First-principles data

| formula | space group | theory | result |
|---|---|---|---|
| Pd₃Cs₂Te₄ | Fmmm, orthorhombic | derived from perturbation theory for the dielectric response (r2SCAN) | greatest of the three principal refractive indices 3.07; mean Born effective charge Z* of palladium 0.23 e |
| ScOCl | R3̄m, rhombohedral | r2SCAN meta-GGA | energy separation between the highest and second-highest valence bands at the VBM k-point 0.25 eV; closest approach in energy of the next band to the lowest conduction band in the vicinity of the CBM 0.78 eV; smallest energy separation to the next band among states near the valence band maximum 0.12 eV; average effective mass of the heavier carrier (r2SCAN) 2.31 mₑ; heavier-to-lighter carrier mean effective mass ratio (r2SCAN) 1.40 |